Formula	Symmetry	Case	Functional	Strain normal to the (0001) plane [%]
AlGaIn2Sb4	R3m	(0001) plane strained biaxially by +2%	PBEsol	-1.211
GaGe2SbTe5	P3m1	(0001) plane strained biaxially by -1.5%	rVV10	1.841
TiO2	P3221	(0001) plane strained biaxially by +1.6%	PBE	-2.120
MgCuZn4O6	P3m1	-3% biaxial strain in the (0001) plane	PBE	2.890
ZnS	P3m1	(0001) plane strained biaxially by -2.4%	r²SCAN	1.487
MoW2TaSe8	P3m1	(0001) plane strained biaxially by -1.2%	PBE+D3(BJ)	0.436
Zn2HgS3	P3m1	(0001) plane strained biaxially by -1%	r²SCAN	0.675
Ge9Si5	R3m	(0001) plane strained biaxially by -1.6%	PBEsol	0.647
MoWN2	P63/mmc	(0001) plane strained biaxially by +0.8%	PBEsol	-0.478
AlZn	R-3m	(0001) plane strained biaxially by +1%	PBE	-1.209
tsumoite (BiTe)	-	(0001) plane strained biaxially by -0.5%	PBE+D3(BJ)	0.551
WC-type NbN	-	(0001) plane strained biaxially by +1.5%	PBEsol	-0.520